GaSb doped with zinc (10^19.65 cm⁻³) and tellurium (10^17.55 cm⁻³) and annealed at 400 °C following growth at 525 °C in 10^−1 bar of hydrogen with anion share 1 by VASP (PBEsol with hybrid band edges) → log₁₀ of the valence-band hole concentration in cm⁻³ 19.65, log10 of the compensating charge density in cm⁻³ 17.23, log10 of the solubility limit in cm⁻³ 20.35, supersaturation (μ − μ_sat) -0.257 eV
BaCu intermetallic in Pnma, No. 62 by r2SCAN meta-GGA → net magnetization 0.00 μ_B/atom
IrPtSi (iridium platinum silicide) in Pnma, No. 62 by r2SCAN meta-GGA → heat of formation -0.56 eV per atom
SrSn3S4 in Cm by r2SCAN meta-GGA → volumetric mass density 4.53 g/cm3, signed distance to the hull of all other phases (positive above) 2 meV atom⁻¹, atomization energy per atom 3.91 eV per atom
BaPdH (barium palladium hydride) in P2_1/c, No. 14 by r2SCAN meta-GGA → net magnetization 0.00 μ_B/atom
LaScS3 (lanthanum scandium sulfide) in Pnma, No. 62, P_{S} by r²SCAN+rVV10 → emission FWHM at room temperature 0.57 eV, Huang–Rhys parameter S of the defect center 59.1
PbB2TeO6 in R-3, No. 148 by HSE06 hybrid DFT → calculated minimum direct energy gap 3.86 eV
Na2ZrBr6 (sodium zirconium bromide) in R-3, No. 148 by rev-vdW-DF2 → net magnetization 0.00 μ_B/atom